Computed values

* CuAgB2H8 (space group P3m1): r²SCANh computed band gap 3.7 eV